Crystal	Space group	Case	Method	Remark	Result
CaN₆	Fddd, No. 70	(100) in-plane biaxial strain of -2.4%	hybrid DFT (HSE06)	-	calculated smallest direct gap 4.655 eV; energy relative to the unstrained cell 4.467 meV/atom; mean in-plane stress, positive in tension -1.946 GPa
C10H4F2O2Se	Pnma	-	DSH	-	calculated smallest direct gap 6.202 eV
MgCa₅Te₅S	Cm, No. 8	(100) in-plane biaxial strain of -0.75%	DFT (r2SCAN)	-	calculated smallest direct gap 2.545 eV
CdPb₂SeO₆	Fm3̄m, No. 225	-	DFT (r2SCAN)	-	calculated smallest direct gap 1.062 eV
Al₂Mg₃O₆	R3m, No. 160	-	GW (G₀W₀@HSE06)	-	calculated smallest direct gap 6.578 eV
C₄H₁₀Cl₂N₁₀Zn	C2/c, No. 15	-	rVV10	-	calculated smallest direct gap 4.219 eV
ZnMgSSe	Pm, No. 6	-	evGW0@r²SCAN	-	calculated smallest direct gap 3.816 eV
HgAt₂	I4̄2d, No. 122	-	mTASK	-	calculated smallest direct gap 1.979 eV
CdPb₅SeTe₅	P3m1, No. 156	same cell size and shape as Pb₅ZnSeTe₅	WC	-	calculated smallest direct gap 0.939 eV
Sr₂Se₃	P1̄, No. 2	-	r²SCANh	-	calculated smallest direct gap 1.931 eV
AlZnSbSe	R3m, No. 160	-	DFT-PBEsol	doubtful: the gap is so narrow that the bands may be crossed or inverted	calculated smallest direct gap 0.044 eV
ordered CdS₀.₁₂₅Se₀.₈₇₅	P3m1, No. 156	-	DFT (r2SCAN)	-	calculated smallest direct gap 1.091 eV
BiNa₂RbCs₃As	P3m1, No. 156	-	HSE12s	-	calculated smallest direct gap 0.527 eV
HfSi₅N₈	I4̄, No. 82	+3% equibiaxial strain in (001), other strain components zero	evGW0@r²SCAN	-	calculated smallest direct gap 4.754 eV
RbNCO	R3m	-	vdW-DF2	-	calculated smallest direct gap 3.958 eV
Ca₂AsN₃	Cmc2₁, No. 36	-	vdW-DF-C09	-	calculated smallest direct gap 2.706 eV